| crystal | method | remark | nearest-neighbor Rh distance at the saddle point of the minimum-barrier hop [Å] | height above the topmost atom of the clean surface at the saddle point of the lowest-barrier hop [Å] | Bader charge at the transition state of the lowest-barrier hop [e] | adatom spin moment magnitude (Hirshfeld) at the lowest-barrier hopping saddle point [Bohr magnetons] |
|---|---|---|---|---|---|---|
| single Ir atom adsorbed on Rh(110) | GGA-PBEsol | functionals disagree on its spin | 2.37 | 1.10 | -0.17 | 0.00 |